Simulation summary

- TaB2(0001) deposited on CaF2(111), fit 3: r2SCAN+rVV10 with HSE06 band edges (remark: this method failed a lab check: a barrier's change between two metals on one substrate) electron Schottky barrier 2.79 eV, hole Schottky barrier 6.70 eV
- YSi(001) deposited on BeSe(110): r2SCAN+rVV10 with HSE06 band edges (remark: this method failed a lab check: a barrier's change between two metals on one substrate) electron Schottky barrier 1.54 eV, hole Schottky barrier 1.80 eV
- Pm-3m PdCu3(100) on R-3m MgCN2(01-12): r2SCAN+rVV10 with HSE06 band edges (remark: this method failed a lab check: a barrier's change between two metals on one substrate) electron Schottky barrier 2.73 eV, hole Schottky barrier 2.29 eV
- monolayer MoSSe (S side down) in contact with Sb(0001): r2SCAN+rVV10 with HSE06 band edges (remark: this method failed a lab check: a barrier's change between two contacts, against spectra) electron Schottky barrier 0.166 eV, hole Schottky barrier 1.78 eV
- monolayer WSSe (Se side down) in contact with HfTe2: r2SCAN+rVV10 with HSE06 band edges (remark: this method failed a lab check: a barrier's change between two contacts, against spectra) electron Schottky barrier 1.52 eV, hole Schottky barrier 0.407 eV
- Si(001) with an Y overlayer: r2SCAN with HSE06 band edges electron Schottky barrier 0.124 eV, hole Schottky barrier 0.995 eV; vs observed: Y on Si: Schottky barrier for electrons 0.4 eV (n-type), Schottky barrier for holes 0.7 eV (p-type)
- Hf3AlN(001) deposited on Cs2PtC2(10-10): r2SCAN+rVV10 with HSE06 band edges (remark: this method failed a lab check: a barrier's change between two metals on one substrate) electron Schottky barrier 0.0318 eV, hole Schottky barrier 1.48 eV
- PtSe2(0001) deposited on Ag3AsS4(010): r2SCAN+rVV10 with HSE06 band edges (remark: this method failed a lab check: a barrier's change between two metals on one substrate) electron Schottky barrier 0.699 eV, hole Schottky barrier 0.889 eV
- PtSn(10-10) deposited on AlF3(11-20): r2SCAN+rVV10 with HSE06 band edges (remark: this method failed a lab check: a barrier's change between two metals on one substrate) electron Schottky barrier 1.28 eV, hole Schottky barrier 9.46 eV
- P63/mmc WB2(0001) on I-42m Cu2CdSiTe4(103): r2SCAN+rVV10 with HSE06 band edges (remark: this method failed a lab check: a barrier's change between two metals on one substrate) electron Schottky barrier 0.924 eV, hole Schottky barrier 0.215 eV
- NbAu2(10-10) deposited on CaO(100), fit 2: r2SCAN+rVV10 with HSE06 band edges (remark: this method failed a lab check: a barrier's change between two metals on one substrate) electron Schottky barrier 1.24 eV, hole Schottky barrier 4.08 eV
- WC(10-10) deposited on Lu2O3(110): r2SCAN+rVV10 with HSE06 band edges (remark: this method failed a lab check: a barrier's change between two metals on one substrate) electron Schottky barrier 2.71 eV, hole Schottky barrier 3.00 eV
- BP(110) with a Pb overlayer: r2SCAN with HSE06 band edges (remark: this method failed a lab check: a barrier's change between two contacts on one III–V crystal; this method failed a lab check: a barrier's change between two nitrides or other such compounds on Si or Ge) electron Schottky barrier 1.32 eV, hole Schottky barrier 0.632 eV
- Au(111)–litharge-structured PbO(001) interface: r2SCAN+rVV10 with HSE06 band edges electron Schottky barrier 1.06 eV
- VN(100) deposited on SrIn2P2(0001): r2SCAN+rVV10 with HSE06 band edges (remark: this method failed a lab check: a barrier's change between two metals on one substrate) electron Schottky barrier 0.917 eV, hole Schottky barrier 0.0855 eV
- Ti3Al(0001) deposited on AlF3(10-11): r2SCAN+rVV10 with HSE06 band edges (remark: this method failed a lab check: a barrier's change between two metals on one substrate) electron Schottky barrier 2.90 eV, hole Schottky barrier 7.84 eV
- P63/mcm Ta5N6(0001) on F-43m AlSb(111)A, fit 2: r2SCAN+rVV10 with HSE06 band edges (remark: this method failed a lab check: a barrier's change between two metals on one substrate) electron Schottky barrier 0.307 eV, hole Schottky barrier 1.25 eV
- ZrN(100) deposited on rhombohedral Ga2O3(01-12): r2SCAN+rVV10 with HSE06 band edges (remark: this method failed a lab check: a barrier's change between two metals on one substrate) electron Schottky barrier 0.0863 eV, hole Schottky barrier 4.55 eV
- LaMg(110) deposited on rhombohedral InSe(0001), fit 2: r2SCAN+rVV10 with HSE06 band edges (remark: this method failed a lab check: a barrier's change between two metals on one substrate) electron Schottky barrier 0.667 eV, hole Schottky barrier 0.457 eV
- P4/mcc TaTe4(110) on Fm-3m LaN(100): r2SCAN+rVV10 with HSE06 band edges (remark: this method failed a lab check: a barrier's change between two metals on one substrate) electron Schottky barrier 0.135 eV, hole Schottky barrier 0.507 eV
- Cmcm TiSi2(010) on P-3m1 Ge2As2Te5(0001), fit 2: r2SCAN+rVV10 with HSE06 band edges (remark: this method failed a lab check: a barrier's change between two metals on one substrate) electron Schottky barrier -0.0421 eV, hole Schottky barrier 0.494 eV
- monolayer MoTe2 in contact with TaN(100): r2SCAN+rVV10 with HSE06 band edges (remark: this method failed a lab check: a barrier's change between two contacts, against spectra) electron Schottky barrier 0.463 eV, hole Schottky barrier 0.913 eV
- AlAs(110) with a CoSi overlayer: r2SCAN with HSE06 band edges (remark: this method failed a lab check: a barrier's change between two contacts on one III–V crystal; this method failed a lab check: a barrier's change between two nitrides or other such compounds on Si or Ge) electron Schottky barrier 0.970 eV, hole Schottky barrier 1.02 eV
- Fddd TiGe2(010) on P-3m1 BaMg2P2(0001): r2SCAN+rVV10 with HSE06 band edges (remark: this method failed a lab check: a barrier's change between two metals on one substrate) electron Schottky barrier 0.473 eV, hole Schottky barrier 1.28 eV
- Mo5Si3(101) deposited on AlN(11-20): r2SCAN+rVV10 with HSE06 band edges (remark: this method failed a lab check: a barrier's change between two metals on one substrate) electron Schottky barrier 2.56 eV, hole Schottky barrier 3.08 eV
- TaN(10-10) [P-6m2] deposited on LaCuO2(01-12), fit 2: r2SCAN+rVV10 with HSE06 band edges (remark: this method failed a lab check: a barrier's change between two metals on one substrate) electron Schottky barrier 2.37 eV, hole Schottky barrier 1.45 eV
- I4/mcm V5Si3(100) on I4/mmm Ca4As2O(001): r2SCAN+rVV10 with HSE06 band edges (remark: this method failed a lab check: a barrier's change between two metals on one substrate) electron Schottky barrier 0.202 eV, hole Schottky barrier 1.66 eV
- Fm-3m TiN(100) on I4/mmm Ca4Bi2O(001): r2SCAN+rVV10 with HSE06 band edges (remark: this method failed a lab check: a barrier's change between two metals on one substrate) electron Schottky barrier 0.447 eV, hole Schottky barrier 0.476 eV
- monolayer GeS in contact with TiSe2: r2SCAN+rVV10 with HSE06 band edges (remark: this method failed a lab check: a barrier's change between two contacts, against spectra) electron Schottky barrier 2.06 eV, hole Schottky barrier 0.338 eV
- Sb(0001)–TiO2(001) (anatase type) interface: r2SCAN+rVV10 with HSE06 band edges electron Schottky barrier 0.197 eV
- monolayer ZrS2 in contact with NbSe2: r2SCAN+rVV10 with HSE06 band edges (remark: this method failed a lab check: a barrier's change between two contacts, against spectra) electron Schottky barrier 0.680 eV, hole Schottky barrier 1.31 eV
- Si(111) with a VSi2 overlayer: r2SCAN with HSE06 band edges electron Schottky barrier 0.552 eV, hole Schottky barrier 0.567 eV; vs observed: VSi2 on Si: Schottky barrier for electrons 0.64 eV (n-type Si)